acetic acid adsorbed on bare Mo(110), coverage 0.89 per nm², intact by vdW-DF2 -> shortest adsorbate–surface C–Mo distance 2.26 Å